At the binary-encounter-Bethe (BEB) theory on G0W0 levels//ωB97X-D3(BJ) level, gaseous Cr(PF3) (name: (trifluorophosphine)chromium) (remark: not checked against measurements) shows a peak total electron-impact ionization cross section of 11.3 Å² and an electron energy at the peak of the ionization cross section of 91 eV. According to HSE06 on r2SCAN geometries, an O atom (bonded to 2 Ga and 1 Zn; 2.85 Å from the defect) at interstitial H (charge -1; as H on metal; nearest metals Ga at 1.5 Å, Zn at 2.2 Å, Ga at 2.7 Å, Ga at 3.2 Å and Zn at 3.7 Å) in a-Ga-Zn-O (cation ratio Ga:Zn = 2:1) (remark: such values missed their lab check; a learned potential made the glass; usually not the lowest form at this charge) has a quadrupole coupling C_Q of ¹⁷O of 4.18 MHz. At the RPBE on r2SCAN geometries level, a rhodium dopant on a zirconium site in ZrC (Fm-3m) (remark: not checked against measurements) shows a solution energy (against bulk Rh and bulk Zr) of 4.32 eV. According to DFT-HSE06, an N vacancy near the interface of Si3N4 on the polar faces of Al0.25Ga0.75N (5.0 Å into the amorphous Si3N4 from interface 1, the metal face, (0001), of Al0.25Ga0.75N against Si3N4, at a site bonded to 3 Si) (remark: one site in one model; this method missed its lab check) has an isotropic Si-29 hyperfine coupling of the atom with the most spin (charge state 0) of -517.0 MHz. At the DFT-r2SCAN level, the complex formed by bismuth at a substitutional site and the silicon self-interstitial in Si (total spin moment of 1 μB in the +2 charge state and 0 μB in the +1 charge state, with a metastable structure in the +1 charge state) (remark: one charge is never the lowest (negative U); it has rearranged away from the named sites; the pair isn't bound at some charges; such barriers missed their lab check, and real ones can be far lower) shows a Marcus capture barrier (electron capture at charge +2) of 0.16 eV, a classical capture barrier from the configuration-coordinate curves (hole capture at charge +1) of 0.00 eV and a Marcus capture barrier (hole capture at charge +1) of 0.00 eV. According to CCSD(T)//ωB97X-D3(BJ), the gas-phase dissociative electron attachment e⁻ + FeH(CO)3 → FeH(CO)2⁻ + CO (remark: not checked against measurements; some of this molecule's thresholds have a large triples correction) has a thermochemical threshold energy at 0 K of -0.01 eV. At the r2SCAN ΔSCF on HSE06 geometries level, a Si atom (bonded to 3 Si at 2.32 to 2.36 Å and 1 Ge at 2.40 Å; 3.9 Å from the defect's centre; 6.3 Å into the Si0.75Ge0.25 from the interface) at a Ge vacancy (charge 0; 6.3 Å into the Si0.75Ge0.25 from the interface) in a stack of SiO2-capped Si0.75Ge0.25(001) pseudomorphically strained to silicon (remark: atoms' shifts narrowly missed their lab check; one small model of the interface; the alloy is an ordered stand-in; the frozen core made Si's shifts 12% too large in test molecules) shows a core-level Si 2p binding-energy shift (relative to the same atom without the defect) of -0.25 eV. According to ωB97M-V/C-PCM//B3LYP-D4, aqueous-phase Hf–O bond breaking by HF in the Hf(OH)3-OZr(OH)3 cluster modelling doped or mixed-composition HfO2 (3 extra explicit H2O, [etchant] = 1 M, incoming ligand coordinates to the metal first) (remark: this method missed its lab check; the metal has fewer neighbors than in many solids, so may react far more easily than its film; the metal may hold too few waters; ωB97M-V's barriers on metals are below measured ones; forms with a further bridge, which can be much lower, were left out) has a Gibbs energy barrier at 25 °C (largest rise from the reactants or any minimum reached first) of 61.3 kJ/mol and a log10 of the Eyring rate per bond in s⁻¹ (25 °C, 1 mol/L of etchant) of 2.1. According to r2SCAN+rVV10, the etch step *RuI + *I → RuI2(g) (the Ru is an adatom, and takes I from the terrace) on Ru(0001) at a terrace loading of 4.0 I/nm² (surface area of 1.01 nm² per cell) (remark: not checked against measurements; the open-shell product is less sure) has a reaction energy (to the separated products) of 5.53 eV, a desorption energy of the gaseous product of 5.34 eV and a desorption energy of the gaseous product (from its lowest adsorbed form found) of 5.86 eV. At the DFT-r2SCAN level, Sc substituting for Si at the C-core basal-plane 30° Shockley partial in SiC (P6_3mc) (4H polytype, Burgers vector 1/3⟨1-100⟩, line along ⟨11-20⟩, glide plane (0001), core structure: glide set, with its core atoms paired along the line, one defect per 12.3 Å of line) shows a distance from Sc to its nearest atom (in the bulk, charge -1) of 2.11 Å and a Löwdin charge of Sc (in the bulk, charge -1) of 1.06 e. At the HISS level, N on Si's site with added H near the interface of nitrided SiO2 on 4H-SiC(11-20) (depth 2.3 Å in 4H-SiC, interface 1) (remark: one site in one model; one charge is only metastable; the passivant doesn't stay bonded at the defect; includes a wider rearrangement of the stack; the same calculation in HSE06 missed its lab check) shows a transition level above valence band of 4H-SiC (0/-1) of 6.47 eV and a transition level above valence band of 4H-SiC (0/-2) of 4.85 eV. According to HSE06-D3(BJ)//r2SCAN+rVV10, the reaction Cl* + H* → HCl(g) (recombinative desorption) at two bonded surface atoms (Ga-Cl and P-H) on otherwise adsorbate-free GaP(110) (in-plane supercell area of 1.25 nm²) (remark: not checked against measurements) has a reaction energy (to the separated products) of 1.62 eV, a reaction energy (to the adsorbed products, before desorption) of 1.23 eV and a desorption energy of the gaseous product of 0.39 eV. At the harmonic transition-state theory on optB88-vdW//rev-vdW-DF2 level, the reaction cyclo[CH2CH2CH2CH2CH2]* → cyclo[CH2CH2CH2CH2CH]* + H* on Si-terminated HfSi(210) (axes b < c < a) (remark: the same calculation in rev-vdW-DF2 missed its lab check on barriers) shows a log10 of the forward rate constant in s⁻¹ (200 °C) of 3.1, a log10 of the forward rate constant in s⁻¹ (300 °C) of 4.7, a log10 of the forward rate constant in s⁻¹ (400 °C) of 5.8, a log10 of the backward rate constant in s⁻¹ (300 °C, per site at unit coverages) of 9.4 and a log10 of the reaction probability per collision from the gas (300 °C) of -6.5. According to r2SCAN+rVV10//rev-vdW-DF2, SiF/Rh(100) (in-plane cell area 1.16 nm²) has a mean formation energy per adsorbate (0.9 per nm², against HF(g), SiH4(g) and H2(g)) of -4.13 eV, a mean formation energy per adsorbate (5.2 per nm², against HF(g), SiH4(g) and H2(g)) of -4.22 eV, a mean formation energy per adsorbate (7.7 per nm², against HF(g), SiH4(g) and H2(g)) of -4.17 eV, a mean formation energy per adsorbate (10.3 per nm², against HF(g), SiH4(g) and H2(g)) of -3.95 eV, a mean formation energy per adsorbate (11.2 per nm², against HF(g), SiH4(g) and H2(g)) of -3.82 eV and a mean formation energy per adsorbate (12.0 per nm², against HF(g), SiH4(g) and H2(g)) of -3.68 eV. According to DFT-r2SCAN, a cobalt dopant on a lanthanum site in A-La2O3 (N↑ − N↓ equivalent to 2 μB at q = -2 and 1 μB at q = -3) (remark: it has rearranged away from the named sites; the host itself traps this carrier about as well; this method missed its lab check) has a transition level above valence band (-2/-3) of 4.12 eV and a transition level below conduction band (-2/-3) of 0.11 eV. At the RPBE on rescaled r2SCAN geometries level, an extra B atom in amorphous Ta4N5 (in one cell, at the highest saddle of the easiest endless path, with nearby atoms N 1.44, N 1.46, Ta 2.36, Ta 2.39, Ta 2.41, Ta 2.62, Ta 2.77 Å away, without zero-point energy) (remark: not checked against measurements; the chain of hops may not join up in DFT; for H in metallic glasses such barriers are mostly above the measured ones; a learned potential made the glass) shows an activation energy of permeation (per atom, from α-rhombohedral B) of 2.58 eV.